Calculations on BaSnS3 (C2/m) with r²SCAN+SOC yield a computed band gap of 1.06 eV. Calculations on Ba3O2Se (P-3m1) with B1WC yield a computed band gap of 2.43 eV. Experimentally, unstrained ScCuO2 (phase not stated) has an optical gap of 3.3 eV. With HSE06, we obtain for 2H-ScCuO2 (-2% uniaxial deformation along [1-100]) a computed band gap of 3.61 eV. Calculations on CaHN (I4mm) (on the lattice of SrHN) with HSE06 yield a computed band gap of 2.63 eV.